HSE06 run on HfPt₂Se₅Te in P3m1, #156, -0.75% isotropic strain within the (0001) plane finished: calculated electronic band gap = 0.00 eV
r2SCAN run on Al₈As₅PSb₂ in R3m, #160 finished: calculated minimum direct band gap = 1.117 eV
mTASK run on S₂SeSn₅Te₂ in I4mm, #107 finished: harmonic average of the effective mass of holes over crystal directions = 0.197 m0, median energy of optical transitions = 2.186 eV
HSE06+D3 run on AgC6F5 in Cmcm finished: maximum first-shell bond length around fluorine = 1.345 Å